| Formula | Space group | System | Method | Remark | Result |
|---|---|---|---|---|---|
| non-crystalline SnO₂ | - | reaction Sn-O + H2O → Sn-OH + H-O of one molecule with one Sn-O bond, at one 2.05 Å bond picked for a low transition state, with the attacked Sn bonded to 5 O, and the leaving O to 3 Sn at angles of 106° and 126° to the bond | r2SCAN+rVV10 | barely checked against measurements; a learned potential made the glass; other bonds change too; probably about 0.2 eV too low, to judge by coupled cluster on molecules; the search is unsure in glasses with a metal; the attacked bond doesn't fully break | E(TS) − E(free molecule) − E(empty glass) -0.77 eV |
| ferroelectric orthorhombic HfO₂ | - | Ti_Hf-Hᵢ, in its lowest form at each charge | DD-r2SCAN | not checked against measurements | relaxation volume of the defect with charge 0 -0.2 Å³ |
| monoclinic HfO2(010) between W(110) electrodes | - | Hf atom (bonded to 5 O at 2.08 to 2.17 Å and 1 W at 3.18 Å; 4.3 Å from the defect's centre; 3.0 Å into the monoclinic HfO2(010) from the electrode's outer plane) at C on O's site (1.4 Å outside the electrode's outer plane) in a stack | r2SCAN ΔSCF | atoms' shifts narrowly missed their lab check; one small model of the interface; atoms move off their sites; a final state screened by an electron from the metal, up to 1 eV under the poorly screened one; the oxide's binding energies are probably too high | offset of the solid's Fermi-referenced Hf 4f binding energy from the vacuum-referenced Hf 4f ionization energy of gaseous HfF₄ -8.86 eV |
| C | Fd-3m | Ca on C's site, neutral, 1e20 defects/cm³ | HSE06 (partly with r2SCAN force constants) + T-matrix and Boltzmann transport | the same calculation in r2SCAN missed its lab check; rough, as its electronic state depends on the k-points | loss of lattice thermal conductivity (LTC) at 300 K 79 %; increase in thermal resistivity at 300 K 1.4 m K/kW |